Computed values

According to HSE06, a W_Sn center in romarchite (stannous oxide) (with the pure elements as reservoirs) (remark: an unsure finite-size correction; a hybrid suits this metal reservoir poorly; not checked against measurements) has a defect formation energy at mid-gap of 2.27 eV, a defect charge state q (EF at midgap) of 2 e and a defect formation energy at the valence band maximum (q = +2) of 1.93 eV.
At the r2SCAN-D4//ωB97X-D3(BJ) level, the gas-phase dissociation GaMe2(NSi2H6) → GaMe2 + NSi2H6 (remark: not checked against measurements) shows a ΔE_diss(0 K) of 4.05 eV.